First-principles data

[SG4] NiCu6Al (P4/mmm, no. 123): DOS within ~0.4 eV of E_F = 0.383 states/eV per atom
[DFT-PBEsol] ordered Cd0.5Zn0.5S (010) (Cm, no. 8), film 7.9 angstroms in thickness: ionization potential (IP) = 6.01 eV